Compound; Space group; System; Method; Remark; Result; experimental value
Lu₄CTe₃; Cmmm; -; SevenNet-0 (machine-learned potential); -; V/N 24.4 A^3/atom; -
NdIrSb (neodymium iridium antimonide); I4₁md; -; PET-OMat-S (machine-learned potential); -; V/N 24.7 A^3/atom; -
Hf₂ZrO (hafnium zirconium oxide); Cc; -0.5% (001) biaxial strain; DFT-r2SCAN; -; V/N 17.3 A^3/atom; -
ordered Hg₀.₅Zn₀.₅S₀.₂₅Te₀.₇₅; Pmmm; -; MACE-MPA-0 (machine-learned potential); -; "Hill-averaged shear modulus G_H 15.71 GPa; polycrystalline Young's modulus (Hill) 42.09 GPa; ν_VRH 0.340; speed of sound (longitudinal, polycrystalline) 2.917 km s⁻¹; transverse elastic wave velocity in the polycrystal 1.437 km s⁻¹; elastic-constant Debye temperature T_D 162.5 K"; -
Cu₇Pb intermetallic; Fm-3m; -; GFN1-xTB (tight binding); -; V/N 15.5 A^3/atom; -
HfNbSnS₆ (hafnium niobium tin sulfide); P-31c; -; HSE06+D3(BJ); doubtful: it includes the strain energy of another functional's geometry; formation energy from the elements -1.12 eV per atom; -
D022 VAl3; I4/mmm; -; WC; -; V/N 14.5 A^3/atom; -
SrOsFeO6; P-31m; -; DFT-PBEsol; "not the ground state; doubtful"; density of electronic states g(E) within roughly 0.4 eV on either side of the Fermi level 0.452 states/eV per atom; -
CoPt₃Al₂ intermetallic; P4mm; -; DFT (LDA); -; density of electronic states g(E) within roughly 0.2 eV on either side of the Fermi level 0.675 states/eV per atom; -
Ag2ZnSnS3Te; Cm; -; SG4; -; formation energy from the elements -0.26 eV per atom; -
CaTl₂Po₄; I4/mmm; -; DFT-HSE06; -; density of electronic states g(E) within roughly 0.2 eV on either side of the Fermi level 0.435 states/eV per atom; -
MnPtSe₃S; Pm; all spins aligned parallel; r2SCAN+rVV10; -; highest spin magnetic moment among all atomic sites 3.367 μB; -
monoclinic Cu₂SiS₃; -; 2.5 GPa; DFT-PBEsol; -; direction-averaged hole mass m_h (harmonic mean) 0.539 m_0; -
Ag₆In₂BiSb (silver indium bismuth antimonide); P-6m2; -; optPBE-vdW; -; V/N 24.1 A^3/atom; -
Pb₃S₂Te; P6₃mc; -; DFT-PBEsol; -; formation energy from the elements -0.31 eV per atom; -
Ir₃Co₅ intermetallic; Pmm2; -; DFT-PBEsol; -; "density of electronic states g(E) within roughly 0.2 eV on either side of the Fermi level 1.218 states/eV per atom; DOS spin polarization near E_F 4.07 %; highest spin magnetic moment among all atomic sites 1.715 μB"; -
ZrNb₃Ru intermetallic; R3m; -; PET-OMat-S (machine-learned potential); -; V/N 17.9 A^3/atom; -
MoSi2-type Cr₂Al; -; +2% axial strain in the [100] direction; PET-MAD-S 1.6 (machine-learned potential); -; "energy difference ΔE with respect to the unstrained lattice 3.500 meV/atom; uniaxial stress σ (positive in tension) 4.658 GPa"; -
defect chalcopyrite CdAl₂Se₄; I-4; -0.8% (001) biaxial strain; DFT-r2SCAN; -; "cell parameter a 5.774 angstrom; unit-cell edge length c 10.86 angstrom; ρ 4.423 g cm⁻³; mean nearest-neighbour distance 2.434 angstrom; shortest Al–X distance (X in the first shell) 2.397 angstrom; longest center-to-vertex distance in the Al coordination polyhedron 2.398 angstrom"; "unstrained CdAl2Se4 (defect chalcopyrite, I-4): a = 5.747, c = 10.68 Å (298 K); unstrained CdAl2Se4 (tetragonal, chalcopyrite type, I-4): density = 4.5 g/cm³"
ordered Mn₃Si₀.₅Ge₀.₅C; I-42m; -; DFT-HSE06; doubtful: it relaxed to a cell whose proportions differ from the given one's by over 8%; V/N 14.1 A^3/atom; -
AlB2N3; P-6m2; -; rVV10; doubtful: the gap is so narrow that the bands may be crossed or inverted; calculated E_g^dir 0.095 eV; -
La₃RuSi (lanthanum ruthenium silicide); Pm-3m; -; PET-OMAD-S (machine-learned potential); -; formation energy from the elements -0.14 eV per atom; -
Zn2BiI; P4/mmm; -; WC; -; C44 24.24 GPa; -
Ga₃AlN₃Sb; Pm; -; optPBE-vdW; -; calculated band gap E_g 0.00 eV; -
WTeO₆; P2/m; -; WC; doubtful: it includes the strain energy of another functional's geometry; energy relative to the Cmmm ordering 8.749 meV/atom; -
CsMgAlP₂ (cesium magnesium aluminum phosphide); C2/m; -; DFT-r2SCAN; -; formation energy from the elements -0.75 eV per atom; -
Al2TeSe; -; sheet; DFT-r2SCAN; doubtful; CBM depth below vacuum 3.70 eV; -
HfZrIr₆B (hafnium zirconium iridium boride); F-43m; -; DFT (LDA); -; density of electronic states g(E) within roughly 0.2 eV on either side of the Fermi level 0.396 states/eV per atom; -
Pd₅Al intermetallic; Pmmn; -; MACE-MPA-0 (machine-learned potential); -; bulk modulus 155 GPa; -
Gd₃Pb₇ intermetallic; Cmmm; -; PET-OMat-S (machine-learned potential); -; V/N 29.7 A^3/atom; -
EuF₃ (europium fluoride); P6₃/m; -; DFT-PBEsol; -; magnetic moment per atom 1.50 μB per atom; -
Zr₃Bi₂Sb (zirconium bismuth antimonide); Cmcm; -3% axial strain in the [010] direction; DFT-r2SCAN; -; calculated band gap E_g 0.00 eV; -